Computed values

DFT (PBEsol) gives orthorhombic CaCoOS (Cmc2_1, No. 36) a volume of 15.6 A^3/atom.
PET-OMat-S (machine-learned potential) gives tetragonal TaNb2C2 (P4/mbm, No. 127) a Hill shear modulus of 113.7 GPa, a Young's modulus (Voigt–Reuss–Hill average) of 296.3 GPa, an elastic stiffness coefficient c11 of 425.0 GPa, an elastic stiffness coefficient c12 of 205.8 GPa, an elastic stiffness coefficient c13 of 156.7 GPa and an elastic stiffness coefficient c33 of 379.6 GPa.
DD-PBE0 gives MgCdSSe (P3m1) (-0.5% biaxial strain in the (0001) plane) a calculated bandgap energy of 2.56 eV.
r2SCAN+D3(BJ) predicts that monoclinic Mo3S4SeTe (Cm, No. 8) has a d_min(Mo–first shell) of 2.388 Å and a maximum distance from Mo to its first-shell neighbors of 2.716 Å.
DFT (PBEsol) predicts that orthorhombic TiMo2Ni9 (Fmmm, No. 69) has a formation energy from the elements of -0.24 eV atom⁻¹.
HSE06+D3(BJ) predicts that rhombohedral Bi3AsSe3Te3 (R3m, No. 160) (lattice fixed to that of Bi3SbSe3Te3) has a calculated minimum vertical band gap of 0.869 eV.
PET-OMAD-S (machine-learned potential) predicts that orthorhombic Al4NP3 (Amm2, No. 38) has a Debye characteristic temperature from elastic data of 556.9 K.
PBEsol on HSE06 bands + SOC gives rhombohedral Ba2AuP (R3m, No. 160) a μ_n (directional avg., T = 300 K) of 89.94 cm²/Vs, a mobility of electrons within the basal plane at T = 300 K of 94.23 cm²/Vs and a c-axis electron mobility μ_n (300 K) of 81.38 cm²/Vs.
DFT (PBEsol) gives tetragonal PoAlGaS4 (I-4, No. 82) a calculated bandgap energy of 1.54 eV.
OFR2 predicts that Mo4Pt3Ag (Cmm2) (remark: doubtful: it includes the strain energy of another functional's geometry) has a formation energy from the elements of -0.11 eV atom⁻¹.
In the lab, unstrained TaN (ε, hexagonal, P-62m) shows a band gap of 0 eV (a metal, no gap). DFT-LDA gives hexagonal TaN (tantalum nitride) (P-62m, No. 189) ((0001) plane strained biaxially by +1.6%) a calculated bandgap energy of 0.00 eV.
hybrid DFT (HSE06) gives orthorhombic NaAgTe (Cmme, No. 67) a calculated minimum vertical band gap of 3.030 eV and a harmonic average of the effective mass of holes over crystal directions of 0.776 m_e.
DFT (PBEsol) gives YCu5 (F-43m) an electron-phonon resistivity at 300 K of 32.5 μΩ·cm.
DFT (r2SCAN) gives orthorhombic CoGaAl2 (Cmcm, No. 63) an EPC constant λ of 0.287 and an electron mean free path λ (300 K) of 9.550 nm.
HSE12 gives tetragonal Mn2Fe4AlIn5 (I4/mmm, No. 139) (remark: doubtful: it relaxed to a cell whose proportions differ from the given one's by over 8%) a calculated bandgap energy of 0.00 eV.
DFT (PBEsol) predicts that triclinic MgAl5 (P1, No. 1) has a DOS within ~0.2 eV of E_F of 0.401 states/eV per atom, an isotropically averaged Drude plasma energy of 10.10 eV and an orientation-averaged ρλ product of 6.375 10⁻¹⁶ Ω m².
PET-OMat-S (machine-learned potential) predicts that tetragonal La2O2Se (lanthanum oxyselenide) (I4/mmm, No. 139) ((001) plane strained biaxially by -0.5%) has an E_strain of 0.607 meV/atom and a mean in-plane stress (negative in compression) of -0.941 GPa.
DFT (r2SCAN) predicts that Hf4IrAu (P4/mmm) has a volume of 19.5 A^3/atom.
BLYP predicts that tetragonal PdNi2Zn (P4/mmm, No. 123) has a DOS within ~0.2 eV of E_F of 0.992 states/eV per atom, a spin polarization ratio near the Fermi energy of -57.74 % and a largest local spin magnetic moment μ_spin of 0.538 μ_B.
GW (G₀W₀@PBEsol) gives AuPt (P-6m2) a DOS within ~0.2 eV of E_F of 1.291 states/eV per atom and a ⟨v_F⟩ of 3.113 10⁵ m/s.
PET-OMat-S+D3(BJ) (machine-learned potential) predicts that tetragonal Ga2Al3Sb5 (I-4m2, No. 119) has a minimum optical phonon frequency ω_min at the Γ point (imaginary modes negative) of 47.39 cm^-1.
hybrid DFT (HSE06) gives tetragonal Sc2MnAuC (P4/mmm, No. 123) (pressure: 4 GPa) (remark: not the ground state) a DOS within ~0.2 eV of E_F of 0.293 states/eV per atom, a spin polarization ratio near the Fermi energy of 23.06 % and a largest local spin magnetic moment μ_spin of 3.597 μ_B.
DFT (r2SCAN) gives Ba2ZnH6 (P-3m1) (+2.4% biaxial strain in the (0001) plane) an ε(0) of 17.1.
MN15-L predicts that tetragonal Ta2Se (P4/nmm, No. 129) (uniaxially strained by -2.4% along [110], zero transverse strain) has a DOS within ~0.2 eV of E_F of 0.615 states/eV per atom.
MN15 gives rhombohedral RbRhSe2 (R-3m, No. 166) a calculated bandgap energy of 3.14 eV.
hybrid DFT (HSE06) gives hexagonal PbHgSeTe (P-6m2, No. 187) a calculated bandgap energy of 0.00 eV.
DFT (PBEsol) gives monoclinic GdNbO4 (gadolinium niobate) (P2/c, No. 13) a net spin moment of 1.17 Bohr magnetons per atom.
DFT (r2SCAN) gives orthorhombic Hf3Nb3Pd2 (Immm, No. 71) an average distance from Hf to its 14 nearest neighbors of 3.104 Å.
GFN1-xTB (tight binding) gives cubic In3BN4 (P-43m, No. 215) a volume of 14.0 A^3/atom.
PET-OMat-S (machine-learned potential) gives tetragonal MgGa2GeN4 (I-42m, No. 121) a minimum optical phonon frequency ω_min at the Γ point (imaginary modes negative) of 196.6 cm^-1.
hybrid DFT (HSE06) predicts that Zr4GeC2As (P-6m2) has a volume of 16.3 A^3/atom.
PBEsol+U predicts that tetragonal EuAgSF (P4/nmm, No. 129) has a net spin moment of 1.75 Bohr magnetons per atom.